Simulation summary

| Formula | Case | Theory | Remark | Result |
|---|---|---|---|---|
| amorphous Ga-Zn oxide (Ga:Zn = 5:1) | O atom (bonded to 3 Ga; 3.27 Å from the defect) at an O vacancy holding one H (charge -1; as H on metal; the missing O was bonded to 3 Ga; nearest metals Ga at 1.9 Å, Ga at 2.0 Å, Ga at 2.5 Å, Ga at 2.9 Å and Zn at 3.0 Å) | LAK on r2SCAN geometries | such values missed their lab check; a learned potential made the glass; metals trap two of the electrons; includes a lasting rearrangement of the glass; the sign means little, as η is near 1 | ¹⁷O NMR quadrupolar coupling parameter C_Q 3.50 MHz |
| Ga-Zn-O in the amorphous phase (Ga:Zn at. ratio 1:5) | O atom (bonded to 1 Ga and 2 Zn at 1.84 to 1.93 Å), quenched sample no. 4, free of defects | DFT-r2SCAN | such values missed their lab check; a learned potential made the glass; the sign means little, as η is near 1 | ¹⁷O NMR quadrupolar coupling parameter C_Q 2.44 MHz; EFG asymmetry parameter η 0.96 |
| amorphous In-Ga oxide (In:Ga = 3:1) | O atom (bonded to 3 In; to 4 In without the defect; 2.72 Å from the defect) at interstitial H (charge -1; as a hydroxyl; nearest metals Ga at 2.4 Å, In at 2.4 Å, In at 2.5 Å, In at 2.7 Å and In at 3.5 Å) | HSE06 on r2SCAN geometries | such values missed their lab check; a learned potential made the glass; metals trap two of the electrons, and in HSE06 such forms are almost never as stable as charge +1; includes a lasting rearrangement of the glass | ¹⁷O NMR quadrupolar coupling parameter C_Q 6.05 MHz |
| In-Ga-O in the amorphous phase (In:Ga at. ratio 1:2) | O atom (bonded to 1 In and 2 Ga; 3.08 Å from the defect) at an O vacancy holding two H (charge 0; as two H on metals; the missing O was bonded to 1 In and 2 Ga; nearest metals Ga at 2.0 Å, Ga at 2.2 Å, In at 2.3 Å, Ga at 2.8 Å and Ga at 3.5 Å) | DFT-r2SCAN | such values missed their lab check; a learned potential made the glass; the sign means little, as η is near 1 | ¹⁷O NMR quadrupolar coupling parameter C_Q 2.14 MHz; EFG asymmetry parameter η 0.91 |
| In-Zn-O in the amorphous phase (In:Zn at. ratio 1:2) | O atom (neighbours In at 2.08 Å (which has 5 O), In at 2.15 Å (6 O), In at 2.16 Å (6 O); 2.51 Å from the defect) at interstitial H (charge -1; as H on metal; nearest metals In at 1.9 Å, Zn at 2.0 Å, In at 2.2 Å, In at 3.2 Å and In at 3.2 Å) | HSE06 on r2SCAN geometries | such values missed their lab check; a learned potential made the glass; usually not the lowest form at this charge | ¹⁷O NMR quadrupolar coupling parameter C_Q 5.89 MHz; EFG asymmetry parameter η 0.49 |
| amorphous indium gallium zinc oxide with an atomic ratio of In:Ga:Zn = 1:4:1 | O atom (bonded to 1 In, 1 Ga and 1 Zn; 3.13 Å from the defect) at an O vacancy holding two H (charge +2; as one H on metal and a hydroxyl; the missing O was bonded to 3 Ga; nearest metals Ga at 1.5 Å, Zn at 2.9 Å, Ga at 3.0 Å, Ga at 3.0 Å and Ga at 3.0 Å) | LAK on r2SCAN geometries | such values missed their lab check; a learned potential made the glass; includes a lasting rearrangement of the glass | ¹⁷O NMR quadrupolar coupling parameter C_Q 5.06 MHz |
| amorphous Ga-Zn oxide (Ga:Zn = 2:1) | O atom (bonded to 2 Ga and 1 Zn; 2.89 Å from the defect) at interstitial H (charge -1; as a hydroxyl; nearest metals Ga at 2.4 Å, Ga at 2.4 Å, Ga at 2.6 Å, Ga at 2.9 Å and Ga at 3.0 Å) | DFT-r2SCAN | such values missed their lab check; a learned potential made the glass; metals trap two of the electrons; includes a lasting rearrangement of the glass | ¹⁷O NMR quadrupolar coupling parameter C_Q 4.18 MHz; EFG asymmetry parameter η 0.30 |
| Ga-Zn-O in the amorphous phase (Ga:Zn at. ratio 1:1) | O atom (bonded to 2 Ga and 1 Zn; 3.74 Å from the defect) at interstitial H (charge -1; as a hydroxyl; nearest metals Zn at 2.4 Å, Zn at 2.4 Å, Zn at 2.6 Å, Zn at 2.7 Å and Zn at 3.2 Å) | LAK on r2SCAN geometries | such values missed their lab check; a learned potential made the glass; metals trap two of the electrons; includes a lasting rearrangement of the glass | ¹⁷O NMR quadrupolar coupling parameter C_Q 4.59 MHz |
| amorphous In-Ga-Zn oxide (In:Ga:Zn = 2:3:1) | O atom (bonded to 2 Ga and 1 Zn at 1.83 to 1.92 Å), defect-free, quenched sample 4 | HSE06 on r2SCAN geometries | such values missed their lab check; a learned potential made the glass | ¹⁷O NMR quadrupolar coupling parameter C_Q 4.89 MHz |
| amorphous indium gallium zinc oxide with an atomic ratio of In:Ga:Zn = 3:2:1 | O atom (bonded to 1 In, 1 Ga and 1 Zn; 1.48 Å from the defect) at interstitial H (charge -1; as a hydroxyl; nearest metals Ga at 2.3 Å, Zn at 2.6 Å, In at 2.7 Å, Ga at 2.7 Å and Ga at 3.0 Å) | LAK on r2SCAN geometries | such values missed their lab check; a learned potential made the glass; it may ionize in a larger cell; metals trap two of the electrons, and in HSE06 such forms are almost never as stable as charge +1; the sign means little, as η is near 1 | ¹⁷O NMR quadrupolar coupling parameter C_Q 2.63 MHz |
| In2O3 (amorphous) | O atom (bonded to 4 In; to 3 In without the defect; 2.48 Å from the defect) at interstitial H (charge -1; as H on metal; nearest metals In at 1.8 Å, In at 2.0 Å, In at 2.9 Å, In at 3.1 Å and In at 3.1 Å) | DFT-r2SCAN | such values missed their lab check; a learned potential made the glass; usually not the lowest form at this charge; includes a lasting rearrangement of the glass | ¹⁷O NMR quadrupolar coupling parameter C_Q -1.92 MHz; EFG asymmetry parameter η 0.19 |
| amorphous indium gallium zinc oxide with an atomic ratio of In:Ga:Zn = 1:3:6 | O atom (bonded to 2 Ga and 1 Zn at 1.85 to 2.12 Å), quenched sample no. 8, free of defects | HSE06 on r2SCAN geometries | such values missed their lab check; a learned potential made the glass | ¹⁷O NMR quadrupolar coupling parameter C_Q 4.61 MHz |
| amorphous indium gallium zinc oxide with an atomic ratio of In:Ga:Zn = 1:1:4 | O atom (bonded to 1 Ga and 3 Zn; 3.09 Å from the defect) at an O vacancy (charge 0; the missing O was bonded to 4 Zn; nearest metals Zn at 1.6 Å, Zn at 1.9 Å, Zn at 1.9 Å, Zn at 3.0 Å and In at 3.6 Å) | LAK on r2SCAN geometries | such values missed their lab check; a learned potential made the glass | ¹⁷O NMR quadrupolar coupling parameter C_Q 1.11 MHz |
| amorphous indium gallium zinc oxide with an atomic ratio of In:Ga:Zn = 1:2:1 | O atom (neighbours Ga at 1.85 Å (which has 4 O), Ga at 1.87 Å (4 O), Zn at 1.94 Å (3 O); 2.62 Å from the defect) at an O vacancy (charge 0; the missing O was bonded to 2 In, 1 Ga and 1 Zn; nearest metals Zn at 1.7 Å, In at 2.1 Å, In at 2.1 Å, Ga at 2.5 Å and In at 3.3 Å) | HSE06 on r2SCAN geometries | such values missed their lab check; a learned potential made the glass; the sign means little, as η is near 1 | ¹⁷O NMR quadrupolar coupling parameter C_Q 4.66 MHz; EFG asymmetry parameter η 0.96 |
| Ga-Zn-O in the amorphous phase (Ga:Zn at. ratio 1:2) | O atom (bonded to 2 Ga and 1 Zn at 1.84 to 2.00 Å), quenched sample no. 3, free of defects | DFT-r2SCAN | such values missed their lab check; a learned potential made the glass | ¹⁷O NMR quadrupolar coupling parameter C_Q 5.61 MHz; EFG asymmetry parameter η 0.46 |
| amorphous InGaZnO4 with a low mass density of 5.24 g cm⁻³ | O atom (bonded to 3 In and 1 Zn; 2.78 Å from the defect) at interstitial H (charge +1; as a hydroxyl; nearest metals Ga at 2.4 Å, Ga at 2.6 Å, In at 2.8 Å, In at 3.1 Å and Zn at 3.3 Å) | LAK on r2SCAN geometries | such values missed their lab check; a learned potential made the glass; includes a lasting rearrangement of the glass; the sign means little, as η is near 1 | ¹⁷O NMR quadrupolar coupling parameter C_Q 2.79 MHz |
| amorphous indium gallium zinc oxide with an atomic ratio of In:Ga:Zn = 3:1:1 | O atom (bonded to 3 In and 1 Zn; 3.89 Å from the defect) at interstitial H (charge -1; as a hydroxyl; nearest metals In at 2.4 Å, In at 2.7 Å, In at 2.7 Å, In at 3.0 Å and Ga at 3.2 Å) | HSE06 on r2SCAN geometries | such values missed their lab check; a learned potential made the glass; the structure isn't a minimum in HSE06; it may ionize in a larger cell; metals trap two of the electrons, and in HSE06 such forms are almost never as stable as charge +1 | ¹⁷O NMR quadrupolar coupling parameter C_Q 4.76 MHz |
| In-Zn-O in the amorphous phase (In:Zn at. ratio 2:1) | O atom (bonded to 3 In and 1 Zn; 3.89 Å from the defect) at interstitial H (charge -1; as H on metal; nearest metals In at 1.8 Å, In at 1.9 Å, Zn at 2.9 Å, In at 3.0 Å and In at 3.2 Å) | DFT-r2SCAN | such values missed their lab check; a learned potential made the glass; usually not the lowest form at this charge | ¹⁷O NMR quadrupolar coupling parameter C_Q 3.40 MHz; EFG asymmetry parameter η 0.30 |
| In-Ga-O in the amorphous phase (In:Ga at. ratio 1:5) | O atom (bonded to 3 Ga; 2.90 Å from the defect) at an O vacancy (charge 0; the missing O was bonded to 4 Ga; nearest metals Ga at 1.5 Å, Ga at 2.0 Å, Ga at 2.3 Å, Ga at 2.4 Å and Ga at 3.3 Å) | LAK on r2SCAN geometries | such values missed their lab check; a learned potential made the glass | ¹⁷O NMR quadrupolar coupling parameter C_Q 4.90 MHz |
| In-Ga-O in the amorphous phase (In:Ga at. ratio 1:1) | O atom (of a hydroxyl; neighbours In at 2.17 Å (which has 6 O), In at 2.40 Å (5 O), In at 2.47 Å (6 O); H at 0.972 Å; 0.97 Å from the defect) at an O vacancy holding two H (charge +2; as one H on metal and a hydroxyl; the missing O was bonded to 2 In and 1 Ga; nearest metals Ga at 1.8 Å, In at 2.3 Å, In at 2.9 Å, In at 3.7 Å and Ga at 3.7 Å) | HSE06 on r2SCAN geometries | such values missed their lab check; a learned potential made the glass | ¹⁷O NMR quadrupolar coupling parameter C_Q -5.89 MHz; EFG asymmetry parameter η 0.65 |
| In-Zn-O in the amorphous phase (In:Zn at. ratio 1:3) | O atom (bonded to 1 In and 3 Zn; to 1 In and 2 Zn without the defect; 3.52 Å from the defect) at interstitial H (charge -1; as a hydroxyl; nearest metals Zn at 2.2 Å, Zn at 2.4 Å, Zn at 2.5 Å, Zn at 2.5 Å and Zn at 2.6 Å) | DFT-r2SCAN | such values missed their lab check; a learned potential made the glass; it may ionize in a larger cell; metals trap two of the electrons, and in HSE06 such forms are almost never as stable as charge +1 | ¹⁷O NMR quadrupolar coupling parameter C_Q -2.51 MHz; EFG asymmetry parameter η 0.57 |
| amorphous indium gallium zinc oxide with an atomic ratio of In:Ga:Zn = 10:1:1 | O atom (bonded to 3 In and 1 Ga; to 3 In without the defect; 3.52 Å from the defect) at interstitial H (charge +1; as a hydroxyl; nearest metals Ga at 2.4 Å, In at 2.6 Å, In at 2.8 Å, In at 2.9 Å and Zn at 3.2 Å) | HSE06 on r2SCAN geometries | such values missed their lab check; a learned potential made the glass; includes a lasting rearrangement of the glass | ¹⁷O NMR quadrupolar coupling parameter C_Q -2.16 MHz |
| amorphous In-Ga oxide (In:Ga = 2:1) | O atom (bonded to 2 In and 1 Ga; 3.02 Å from the defect) at an O vacancy (charge 0; the missing O was bonded to 2 In and 2 Ga; nearest metals In at 1.7 Å, Ga at 1.7 Å, In at 2.1 Å, Ga at 2.9 Å and Ga at 3.6 Å) | HSE06 on r2SCAN geometries | such values missed their lab check; a learned potential made the glass; includes a lasting rearrangement of the glass | ¹⁷O NMR quadrupolar coupling parameter C_Q -4.00 MHz |
| amorphous In-Ga-Zn oxide (In:Ga:Zn = 2:1:2) | O atom (bonded to 1 In, 1 Ga and 2 Zn; 3.05 Å from the defect) at interstitial H (charge -1; as H on metal; nearest metals Zn at 1.6 Å, In at 2.1 Å, In at 2.6 Å, In at 3.0 Å and In at 3.4 Å) | HSE06 on r2SCAN geometries | such values missed their lab check; a learned potential made the glass; usually not the lowest form at this charge | ¹⁷O NMR quadrupolar coupling parameter C_Q 2.09 MHz |
| amorphous In-Ga-Zn oxide (In:Ga:Zn = 3:1:2) | O atom (bonded to 1 Ga and 3 Zn; 2.65 Å from the defect) at interstitial H (charge -1; as H on metal; nearest metals In at 1.8 Å, Zn at 2.0 Å, Ga at 2.7 Å, In at 2.8 Å and Zn at 2.9 Å) | DFT-r2SCAN | such values missed their lab check; a learned potential made the glass; usually not the lowest form at this charge; includes a lasting rearrangement of the glass | ¹⁷O NMR quadrupolar coupling parameter C_Q 3.99 MHz; EFG asymmetry parameter η 0.65 |
| amorphous indium gallium zinc oxide with an atomic ratio of In:Ga:Zn = 1:3:2 | O atom (bonded to 1 Ga and 2 Zn; 2.54 Å from the defect) at an O vacancy with one H 2.2 Å away (charge -1; as H on metal; the missing O was bonded to 3 Ga; the metals nearest to the vacant site are Ga at 1.6 Å, Ga at 1.6 Å, Ga at 2.5 Å, Ga at 3.2 Å and Ga at 3.3 Å) | HSE06 on r2SCAN geometries | such values missed their lab check; a learned potential made the glass; metals trap two of the electrons, and in HSE06 such forms are almost never as stable as charge +1; the sign means little, as η is near 1 | ¹⁷O NMR quadrupolar coupling parameter C_Q 4.56 MHz |
| amorphous indium gallium zinc oxide with an atomic ratio of In:Ga:Zn = 2:1:3 | O atom (bonded to 2 In and 2 Zn at 2.01 to 2.24 Å), quenched sample no. 3, free of defects | DFT-r2SCAN | such values missed their lab check; a learned potential made the glass | ¹⁷O NMR quadrupolar coupling parameter C_Q 3.20 MHz; EFG asymmetry parameter η 0.33 |
| amorphous indium gallium zinc oxide with an atomic ratio of In:Ga:Zn = 1:1:2 | O atom (bonded to 2 In and 2 Zn; 3.02 Å from the defect) at an O vacancy with one H 3.7 Å away (charge -1; as H on metal; the missing O was bonded to 2 Ga and 1 Zn; the metals nearest to the vacant site are Zn at 1.4 Å, In at 1.9 Å, Zn at 2.3 Å, Ga at 3.0 Å and Zn at 3.3 Å) | DFT-r2SCAN | such values missed their lab check; a learned potential made the glass; metals trap two of the electrons, and in HSE06 such forms are almost never as stable as charge +1 | ¹⁷O NMR quadrupolar coupling parameter C_Q -2.65 MHz; EFG asymmetry parameter η 0.24 |